crystal & space group & system & method & remark & result \\
\hline
non-crystalline GaF3 & - & ligand transfer F* + TiCl4 → Cl* + TiFCl3, which hands Cl to a top Ga atom (originally bonded to 5 F), in-plane supercell area: 1.39 nm2 & r2SCAN+rVV10 & one site of one small amorphous model & length of the newly formed Cl-Ga bond in the product 2.08 Å \\
CH3CHI(ads) on Ru(0001) at a preadsorbed p-cymene coverage of 0.6 nm⁻² & - & 1.59 nm² cell, cymene: p-cymene & rev-vdW-DF2 & - & minimum bond length from adsorbed-species hydrogen to surface ruthenium 1.96 Å; minimum bond length from adsorbed-species iodine to surface ruthenium 2.73 Å; maximum C-H bond length within the adsorbate 1.22 Å; d(C–C) in the adsorbate 1.44 Å; carbon–iodine bond length in the adsorbate 2.15 Å \\
2H-AlN & - & Ge_Al–Vac_Al center, charge 0, spin 1, about C1 symmetry, nucleus: Al with 4 N at 1.87 to 1.92 Å, 4.59 Å from the atom with the most spin & DD-PBE0 on HSE06 geometries & - & ²⁷Al quadrupolar coupling constant 6.08 MHz; atomic spin population (Voronoi partitioning) -0.004 electrons \\
hydroxylated α-cristobalite SiO2(101) (single silanols, 4.9 OH/nm²) & - & band of the Si-O stretch of OH bonded to Si (mixed with the motion of the slab's own bonds; bend of OH bonded to Si; the higher in wavenumber of 2 such; 6 modes per cell) at the reacting site after the step O-H* + MoOCl4 → O-MoOCl3* + HCl, slab model with a cell area of 1.6 nm² & rev-vdW-DF2 & not checked against measurements; the product may have lower forms & surface-normal component of the infrared intensity per cell 600 km/mol \\
substitutional Hf on the Si site near the Si(001) surface covered with HfO2 & - & 1.3 Å into the Si from interface 2, the lower (001) face of Si against HfO2, at a site bonded to 4 Si & HISS & one site in one model; includes a wider rearrangement of the stack; not converged with the cell's size; its depth differs with its charge & spacing of the (q/q−1) and (q+1/q) charge transition levels, U_eff = ε(q/q−1) − ε(q+1/q), at q = +1 -1.19 eV \\
sapphire (Al2O3) & - & C_Al–La_Al center, charge +2, spin 1/2, about C1 symmetry, nucleus: La with 11 O at 2.14 to 3.05 Å, part of the defect, 2.14 Å from the atom with the most spin & r2SCAN on HSE06 geometries & - & atomic spin population (Voronoi partitioning) 0.048 electrons \\
HfZrO4 & Pc & Sc on Hf's site next to Sc on Hf's site, polar orthorhombic phase, Hf and Zr in alternate (001) planes, charge -1, spin 1/2, about C1 symmetry, nucleus: Zr with 7 O at 2.04 to 2.25 Å, 2.25 Å from the atom with the most spin & r2SCAN on HSE06 geometries & this charge is never the stable one; the isotropic part is numerically unsure by about 3 MHz; the isotropic part lacks core polarization; in a test radical the isotropic part was over 25% off the all-electron value & ⁹¹Zr isotropic hyperfine coupling constant 7.94 MHz \\
monoclinic HfO2 & P21/c & interstitial Ni, net spin 1 μB at charge +3 and 0 μB at charge +2 & DFT (r2SCAN) & the host itself traps this carrier about as well; this method missed its lab check & charge-state transition level (+3/+2) referenced to the VBM 0.04 eV; charge-state transition level (+3/+2) under the CBM 4.54 eV \\
cubic Y2O3 & - & Si_Y center, charge +2, spin 1/2, on the Y site with 6 O at a mean 2.28 Å, about C1 symmetry, nucleus: Y with 6 O at 2.21 to 2.53 Å, 2.34 Å from the atom with the most spin & DD-PBE0 on HSE06 geometries & the isotropic part lacks core polarization & isotropic part of the ⁸⁹Y hyperfine tensor 5.48 MHz; A_dip(⁸⁹Y) (A∥ = A_iso + 2A_dip) 0.15 MHz \\
substrate-free ZrO2 film with a thickness of 8 cation layers, cut parallel to the (011) plane of the polar Pca21 crystal & - & polar axis c, 1 × (O²⁻ onto the positive side, O²⁻ off the negative side) per 38 Å² cell & HSE06 on r2SCAN+rVV10 geometries & not checked against measurements; the bare film is only metastable; it may have no barrier to the lower form; only metastable & shift in bulk-based ionization potential from the bare-slab value (averaged over both surfaces) 0.26 eV \\
hydroxylated wurtzite ZnO(10-10), with 3.0 terminal OH, 3.0 bridging OH and 3.0 H2O per nm² & - & etch step *Zn + *OH + HF(g) → *Zn-F + H2O(g) (HF turning OH into H2O), lateral cell size: 1.34 nm² & r2SCAN+rVV10 & - & length of the newly formed Zn–F bond in the product 1.92 Å \\
polar orthorhombic (Pca21) HfO2 with Lu on 6.25% of the cation sites and compensating vacancies on 1.56% of the O sites & - & (001) film at -2% biaxial strain, one quasi-random Hf30Lu2O63 cell, uniform polarization reversal with the polar and spacer layers swapping roles & r2SCAN+rVV10 & this method missed its lab check; real films switch at far lower fields & forward-switching intrinsic E_c, from the steepest gradient of the energy–polarization path 15.2 MV/cm; intrinsic E_c from the steepest slope of the path (backward) 13.3 MV/cm \\